formula & space group & system & method & remark & result \\
\hline
Bi$_{12}$SnO$_{20}$ & I23 & neutral missing oxygen atom & r2SCAN & - & net moment change per monovacancy (ΔM$_{vac}$) 0.00 Bohr magnetons \\
ZnBeAlPN$_4$ & I-4 & (112) slab & r2SCAN & may be polar & E$_{surf}$ 2.69 J/m² \\
CdZnPBr & I2$_1$2$_1$2$_1$ & - & HSE06 & - & calculated E$_g$^dir 2.29 eV \\
Cs4NaSnWO3F9 & P3m1 & - & r2SCAN & - & atomic volume 18.8 Å³ per atom \\
LiV$_3$O$_4$ & Pm-3m & face: (3 1 0) & r2SCAN & - & average surface energy of the equilibrium crystal shape 1.26 J/m²; Wulff shape flatness 1; elongation of the Wulff polyhedron 1; formation energy at a particle size of 5 nm -2.284 eV per atom \\
perovskite LaYO$_3$ & - & - & r2SCAN & - & energy gain upon hole self-trapping 0.53 eV; energy of the self-trapped hole level above the valence band maximum 1.94 eV \\
(COS)(CO$_2$)$_7$ & P1 & nitrogen dopant on an oxygen site & the study of a defect (r2SCAN+rVV10, against HSE06's band edges, with one trapped carrier's self-interaction removed) & - & E$_{form}$ (mid-gap Fermi level, growth conditions favoring the defect) 2.16 eV \\
Nd$_2$Sc$_{13}$Hf$_{15}$N$_{30}$ & C2/m & - & r2SCAN & - & formation enthalpy -2.04 eV per atom \\
Pr$_2$SeS$_2$ & Pnma & start: r²SCAN, carriers: electrons & G0W0@r2SCAN, with spin-orbit coupling where it matters, averaged at 300 K, over all directions & without spin-orbit coupling & ⟨m$_e$*⟩ (G₀W₀) 0.39 m_0 \\
Li4Mg24Zn8Hf3O40 & P1 & - & r2SCAN & - & atomic volume 9.6 Å³ per atom \\
Rh$_2$MnSi & Fm-3m & - & r2SCAN & - & net spin moment 1.25 μB/atom \\
MgSi$_2$B$_{12}$ & C2/m & - & HSE06 & - & calculated E$_g$^dir 3.01 eV \\
PtAlSi & P4$_2$/mmc & - & r2SCAN & - & formation enthalpy -0.80 eV per atom \\
Mo$_5$TcGe$_6$Si$_6$ & Cmm2 & hydrogen at an interstitial site & r2SCAN & - & single-atom hydrogen binding energy in the host -1.13 eV; lattice volume expansion due to a single hydrogen interstitial 3.9 Å^3; H-induced change in net cell magnetic moment (one atom added) 1.23 Bohr magnetons \\
NbGaAl$_2$ & I4/mmm & - & r2SCAN & - & calculated band gap 0.00 eV \\
YFe$_2$B$_2$ & I4/mmm & - & r2SCAN & - & formation enthalpy -0.35 eV per atom \\
TiFeSb & Pnma & - & r2SCAN & - & bulk modulus K 97 GPa \\
MgMoN$_2$ & P6$_3$/mmc & hydrogen at an interstitial site & r2SCAN & may include the filling of a band & single-atom hydrogen binding energy in the host -2.87 eV \\
ordered Mg$_{0.5}$Cd$_{0.5}$S & Pna2$_1$ & (120) slab & r2SCAN & - & E$_{surf}$ 0.52 J/m² \\
KAuC & Cmcm & - & r2SCAN & - & bulk modulus K 35 GPa \\
ordered CdTe$_{0.75}$Se$_{0.25}$ & I-42m & pair: Se Te & a learned potential & - & lowest energy to swap two atoms with a machine-learned force field (MLFF-optimized cells, not reoptimized by DFT) 0.00 eV; energy above the parent crystal of the most favorable other chemical ordering, from a machine-learning interatomic potential in cells optimized by it and not by DFT (smallest cells, or any if clearly below the parent) 1 meV/atom \\
ScGa$_2$RhO$_6$ & P2$_1$/m & (100) slab & the study of adsorption in HSE06 (starting from r2SCAN's structures) & at this coverage & DFT-HSE06 adsorption energy of atomic hydrogen 1.93 eV \\
LiCaSb & F-43m & - & r2SCAN+rVV10 & - & bulk modulus K 40 GPa \\
HfPt$_6$Sn & P4/mmm & - & r2SCAN & - & atomic volume 16.2 Å³ per atom \\